Crystal; System; Functional; Remark; Result
gaseous SbBr2; name: antimony dibromide; ωB97M-V without VV10//ωB97X-D3(BJ); -; permanent electric dipole moment 2.17 D
a-InGaZnO4 cooled at a rate of 270 × 10¹² K/s; "Zn atom (bonded to 4 O; 3.35 Å from the defect) at an O vacancy holding two H (charge 0; as two H on metals; the missing O was bonded to 2 In and 2 Zn; nearest metals Zn at 1.8 Å, Zn at 2.0 Å, In at 2.2 Å, Ga at 3.4 Å and Ga at 3.5 Å)"; DFT-r2SCAN; "not checked against measurements; a learned potential made the glass; includes a lasting rearrangement of the glass; with the core hole its sign may differ"; "initial-state Zn 1s core-level shift (CLS) from the mean Zn binding energy in the defect-free film 0.39 eV; Zn 1s binding energy shift without final-state effects, relative to the same atom in the absence of the defect -0.09 eV"